[LDA] tetragonal HfS (I41md, No. 109): volume = 16.3 Å³/atom
[PBEsol] KBaSc2O6 (P4/mmm): phonon-limited resistivity at 300 K = 53.1 μΩ cm
[vdW-DF] Mg2Zn2SeTe3 (P-4m2) (remark: without LO-TO splitting): highest zone-center phonon frequency = 294 cm-1
[N12] Ga2NAs (P3m1), +1.5% biaxial strain in the (11-20) plane: energy relative to the unstrained cell = 3.373 meV/atom, mean in-plane stress, positive in tension = 2.447 GPa
[PBEsol] tetragonal GdSF (P4/nmm, No. 129): net magnetic moment = 2.33 μB/atom
[PBEsol] rhombohedral ordered Si0.5Ge0.125Sn0.375 (R3m, No. 160), under biaxial strain of -1% in the (0001) plane (remark: without LO-TO splitting): highest zone-center phonon frequency = 439 cm-1
[PET-OMat-S+D3(BJ) (machine-learned potential)] rhombohedral YZnNS (R-3m, No. 166) (remark: without LO-TO splitting): highest zone-center phonon frequency = 444 cm-1
[r2SCAN] trigonal Mg3Cd3Se5Te (P3m1, No. 156), uniaxial strain ε = -0.8% along [0001]: volume = 28.5 Å³/atom
[r²SCAN+rVV10] rhombohedral TaTe2 (R3m, No. 160): density of states within about 0.2 eV of the Fermi level = 0.850 states/eV per atom, mean Fermi velocity = 2.769 10⁵ m/s
[PBEsol] orthorhombic HfMo3C4 (Cmmm, No. 65): elastic Debye temperature = 656.4 K
[vdW-DF3-opt2] ScRh3 (Pm-3m) (remark: without LO-TO splitting): highest zone-center phonon frequency = 241 cm-1
[PBEsol] rhombohedral In3GaP3Sb (R3m, No. 160): elastic constant C44 = 27.52 GPa, Poisson's ratio (Hill average) = 0.284, Vickers hardness (empirical estimate) = 4.731 GPa, longitudinal speed of sound in a polycrystal = 4.559 km/s, transverse speed of sound in a polycrystal = 2.505 km/s, elastic Debye temperature = 280.1 K